DFT results

- ordered BeHg$_{0.5}$Zn$_{1.5}$S$_{3}$ in C2, (100) slab, slab thickness = 5.6 Å: r2SCAN ionization potential 6.34 eV
- Sr$_{2}$CaO$_{3}$ in P-3m1: r2SCAN hole mass (harmonic mean over directions) 0.895 m_e
- CoRh$_{3}$As$_{4}$P$_{4}$ in P1: r2SCAN hole mass (harmonic mean over directions) 0.261 m_e, median energy of the optical transitions 3.004 eV, energy of mixing from RhAsP and CoAsP in the P21/c structure 15.32 meV/atom
- ordered BiOBr$_{0.5}$I$_{0.5}$, neutral vacant Bi site (site 1 of 2) in a sheet, calculated in a cell of 24 atoms: r2SCAN+D4 (remark: doubtful) work function 7.57 eV